| Compound | Space group | Case | Theory | Result |
|---|---|---|---|---|
| TiZr2Se3S3 | P1 | on the lattice of HfZr2Se3S3 | r2SCAN+D3(BJ) | average nearest-neighbor distance ⟨dNN⟩ 2.527 Å; average distance from the Ti site to its 6 nearest neighbors 2.528 Å |
| PtPd3Ge2Si2 | Amm2 | on the lattice of PtNi3Ge2Si2 | r2SCAN | average nearest-neighbor distance ⟨dNN⟩ 2.389 Å; average distance from the Pd site to its 6 nearest neighbors 2.459 Å |